Simulation summary

PET-OMat-S (machine-learned potential) run on Pd6GeSi2 in P-62m (remark: without LO-TO splitting) finished: highest Γ-point phonon frequency = 333 1/cm
DFT-PBEsol run on NiCuZn2 in Pmmm (remark: without LO-TO splitting) finished: highest Γ-point phonon frequency = 248 1/cm
PET-OMat-S (machine-learned potential) run on NiAl₇ in P6̄m2, #187 (remark: without LO-TO splitting) finished: highest Γ-point phonon frequency = 338 1/cm
PET-OMat-S+D3(BJ) (machine-learned potential) run on ordered W₀.₅Mo₀.₅S₁.₂₅Te₀.₇₅ in Cm, #8 (remark: without LO-TO splitting) finished: highest Γ-point phonon frequency = 421 1/cm
DFT-PBE run on CuInSSe in R3m (remark: without LO-TO splitting) finished: highest Γ-point phonon frequency = 316 1/cm
DFT-PBEsol run on MnVO₄ in Cmmm, #65 (remark: without LO-TO splitting) finished: highest Γ-point phonon frequency = 706 1/cm
PET-OMat-S (machine-learned potential) run on ordered W₀.₅Mo₀.₅Ge₀.₅Si₁.₅ in Amm2, #38 (remark: without LO-TO splitting) finished: highest Γ-point phonon frequency = 392 1/cm
DFT-PBEsol run on ordered GaP₀.₈Sb₀.₂ in I4̄m2, #119 (remark: without LO-TO splitting) finished: highest Γ-point phonon frequency = 366 1/cm
DFT-PBE run on TiVO₄ in P4̄2₁m, #113 (remark: without LO-TO splitting) finished: highest Γ-point phonon frequency = 718 1/cm
PET-OMat-S (machine-learned potential) run on In2PAs in R-3m (remark: without LO-TO splitting) finished: highest Γ-point phonon frequency = 180 1/cm
SevenNet-l3i5 (machine-learned potential) run on TlBiSeTe in R3m, #160 (remark: without LO-TO splitting) finished: highest Γ-point phonon frequency = 124 1/cm
EAM (force field) run on W₄Mo₃ in I4/mmm, #139 (remark: without LO-TO splitting) finished: highest Γ-point phonon frequency = 242 1/cm